Simulation summary

formula  system  theory  remark  all-O-site mean energy relative to the global minimum found, q = +1 [eV]  site-to-site energy standard deviation over all O sites, charge +1 [eV]
interstitial H in amorphous In-Ti oxide (In:Ti = 5:1)  155-atom sample no. 1  DFT (r2SCAN)  a learned potential made the glass; not checked against measurements  0.96  0.41